Simulation summary

[binary-encounter-Bethe (BEB) theory on G0W0 levels//ωB97X-D3(BJ)] gaseous ZnFBr, name: bromofluorozinc (remark: this method missed its lab check): total electron ionization (EI) cross-section maximum = 7.88 Å²
[binary-encounter-Bethe (BEB) theory on Hartree-Fock orbitals with an ωB97M-V threshold] gaseous AlH2(nPr), name: dihydrido(propyl)aluminium (remark: this method missed its lab check): total electron ionization (EI) cross-section maximum = 12.2 Å²
[binary-encounter-Bethe (BEB) theory on Hartree-Fock orbitals with an ωB97M-V threshold] gaseous Si(SiCl3), name: (trichlorosilyl)silicon (remark: this method missed its lab check): total electron ionization (EI) cross-section maximum = 15.5 Å²
[binary-encounter-Bethe (BEB) theory on G0W0 levels//ωB97X-D3(BJ)] gaseous BCl3(NHMe2), name: trichloro(dimethylamine)boron (remark: this method missed its lab check): total electron ionization (EI) cross-section maximum = 20.8 Å²
[binary-encounter-Bethe (BEB) theory on Hartree-Fock orbitals with an ωB97M-V threshold] gaseous In(iPr-fmd)2, name: bis(N,N'-diisopropylformamidinato)indium (remark: this method missed its lab check): total electron ionization (EI) cross-section maximum = 47.2 Å²
[binary-encounter-Bethe (BEB) theory on G0W0 levels//ωB97X-D3(BJ)] gaseous AlH2Me, name: dihydrido(methyl)aluminium (remark: this method missed its lab check): total electron ionization (EI) cross-section maximum = 7.44 Å²
[binary-encounter-Bethe (BEB) theory on G0W0 levels//ωB97X-D3(BJ)] gaseous PCl2(SMe), name: dichloro(methanethiolato)phosphine (remark: this method missed its lab check): total electron ionization (EI) cross-section maximum = 17.3 Å²
[binary-encounter-Bethe (BEB) theory on Hartree-Fock orbitals with an ωB97M-V threshold] gaseous MnCp(CO)(NCMe), name: (acetonitrile)(carbonyl)(cyclopentadienyl)manganese (remark: not checked against measurements; a ground state's spin is unsure): total electron ionization (EI) cross-section maximum = 22.8 Å², peak position of the electron-impact ionization cross section = 82 eV